First-principles data

When the (11-20) surface of Ba2SH2 (P-3m1, trigonal) (8.9 Å thick film) is calculated with HSE06, the surface formation energy is 0.5 J m-2.
When the (11-20) surface of Sc2NS (P63/mmc) (8.3 Å film) is calculated with PET-MAD-S 1.6 (machine-learned potential), the surface formation energy is 1.8 J m-2.
When a neutral Hf-on-Ni antisite in HfPtNi4 (F-43m) (24-atom cell, from the pure elements) is calculated with HSE06 (remark: doubtful: it includes the strain energy of another functional's geometry), the energy of formation is -0.2 eV.
When Ag substituting for Zn in Cu2ZnSnS4 (I-42m) (1 in 4) is calculated with PBEsol, the substitutional energy is 1.4 eV.
When an atomically thin sheet of Ta3TeI7 (P63mc, hexagonal) (2-layer stack) is calculated with r²SCAN+D3(BJ) (remark: doubtful), the IP is 5.4 eV.
When the (100) surface of Zr2Zn3 (Fdd2, orthorhombic) (9.3 Å thick film) is calculated with PBEsol, the average DOS within approximately ±0.2 eV of the Fermi level is 1.245 states/eV per atom.
When Ag2Cu2In (R-3m, rhombohedral) is calculated with PET-OMat-S (machine-learned potential), the mean atomic volume is 17 Å3/atom.
We ran r2SCAN on BaSrTaNbO6 (F-43m, cubic) and found that its D_calc is 7.321 g/cm³, its mean nearest-neighbour distance is 2.195 Å, its cell parameter a is 8.142 Å, its mean Ba–neighbor distance (12 nearest neighbors) is 2.879 Å and its mean Sr–neighbor distance (12 nearest neighbors) is 2.879 Å.